Q: What does MACE-MPA-0 (machine-learned potential) give for Ta2W2Ti (I4mm)?
A: The C44 is 47.04 GPa, the Hill-averaged Poisson ratio is 0.354, the polycrystalline longitudinal elastic wave velocity vl is 4.290 km/s, the polycrystalline shear wave velocity is 2.037 km/s and the elastic Debye temperature θD is 265.5 K.

Task: estimate the WC result for PdPtGe (No. 216).
Answer: electronic density of states near the Fermi level (within about 0.2 eV) 0.506 states/eV per atom and average Fermi velocity 5.858 10⁵ m/s

Q: What does r2SCAN give for SrRhAl6 (No. 123)?
A: The electronic density of states near the Fermi level (within about 0.2 eV) is 0.336 states/eV per atom.

Q: What does HISS give for B4N2PAs (No. 156) (at 6 GPa) (remark: doubtful)?
A: The theoretical bandgap energy is 0.5 eV.

Task: estimate the HSE06 result for InAl3P2Sb2 (No. 156).
Answer: me* 0.22 mₑ

Task: estimate the PBEsol result for Ag2GaAlS4 (No. 82).
Answer: hole effective mass (harmonic mean over directions) 0.523 mₑ, polycrystalline shear modulus in the Voigt-Reuss-Hill approximation 21.49 GPa, VRH-averaged elastic modulus E 58.75 GPa, C11 94.73 GPa and C12 65.71 GPa

Task: estimate the r2SCAN result for LaZn2Al2 (No. 123).
Answer: formation energy from the elements -0.5 eV per atom

Task: estimate the MACE-MPA-0 (machine-learned potential) result for VCo5 (No. 65).
Answer: lowest optical-branch frequency at the BZ center (negative for an imaginary mode) 160.3 cm^-1

Q: What does DD-RSH-CAM give for AgCuAl2S4 (I-42m)?
A: The theoretical bandgap energy is 3.1 eV.

Task: estimate the r2SCAN result for MgTiRhIn (No. 216).
Answer: volume per atom 17 Å^3/atom

Q: What does SG4 give for Pd3InSnSe2 (No. 166)?
A: The volume per atom is 19 Å^3/atom.

Q: What does PET-OMAD-S (machine-learned potential) give for TaW7 (No. 123)?
A: The formation energy from the elements is 0.0 eV per atom.

Task: estimate the r2SCAN result for Al3P2As (No. 119) (+3% biaxial strain in the (001) plane).
Answer: (001) out-of-plane strain -3.013 %

Task: estimate the PBEsol result for RhIn2 (No. 140).
Answer: formation energy from the elements -0.4 eV per atom

Task: estimate the SCAN result for Ba2MgCdZn2Se6 (No. 12) (remark: doubtful: it includes the strain energy of another functional's geometry).
Answer: formation energy from the elements -1.4 eV per atom

Task: estimate the r2SCAN result for MgZr3N (No. 47).
Answer: longest center-to-vertex distance in the Zr coordination polyhedron 2.251 Å

Task: estimate the RPA@r2SCAN result for HfRu2B2 (I4/mmm).
Answer: formation energy from the elements -0.4 eV per atom

Q: What does PBEsol give for Ca2Rh3Zn (No. 166)?
A: The theoretical bandgap energy is 0.0 eV.

Task: estimate the PET-OMAD-S+D3(BJ) (machine-learned potential) result for Zn6TeS4Se (No. 8).
Answer: volume per atom 20 Å^3/atom

Task: estimate the PET-MAD-S 1.6 (machine-learned potential) result for AgMg2Ga (R3m).
Answer: volume per atom 19 Å^3/atom

Task: estimate the GW (G0W0 from r2SCAN) result for silver(I) cyanide (No. 183).
Answer: theoretical bandgap energy 2.8 eV

Task: estimate the MACE-MPA-0 (machine-learned potential) result for TiMnIrSn (F-43m).
Answer: polycrystalline longitudinal elastic wave velocity vl 4.279 km/s, polycrystalline shear wave velocity 2.019 km/s and elastic Debye temperature θD 270.6 K

Q: What does r2SCAN give for NaLaHfSnO6 (No. 146)?
A: The volume per atom is 13 Å^3/atom.

Q: What does PET-MAD-S 1.6 (machine-learned potential) give for AuSnSb (No. 156) (at 3 GPa) (remark: doubtful: it relaxed to a cell whose proportions differ from the given one's by over 8%)?
A: The volume per atom is 24 Å^3/atom.